| compound | space group | system | theory | remark | saddle-point energy relative to the initial state [eV] |
|---|---|---|---|---|---|
| Al$_3$Hf | I4/mmm | jump of one matrix hafnium atom into an adjacent vacant hafnium site, D0_22, d = 3.92 Å, Δ(x, y, z) = (0, -1, 0) in fractional coordinates | RPBE | not checked against measurements; may depend on the cell's size; another atom leaves its site on the way | 3.77 |